Computed values

- monoclinic Au2MgF8 in P2_1/c, no. 14, electrons: r²SCAN + spin-orbit coupling (S²σ/τ)_max at room temperature 21 ×10¹⁰ W/(m K² s), (S²σ/τ)_max at T = 600 K 33 ×10¹⁰ W/(m K² s), (S²σ/τ)_max at T = 900 K 35 ×10¹⁰ W/(m K² s)
- cubic CoAsS in P2_13, no. 198: r2SCAN meta-GGA largest phonon frequency in the Brillouin zone 404 cm-1, mean phonon frequency 268 cm-1, Debye temperature θD from the average phonon frequency 514 K, largest gap in the vibrational density of states (VDOS) 19 cm-1, ZPVE 49.8 meV/atom, constant-volume specific heat (Cv, 298 K) 0.390 J/g·K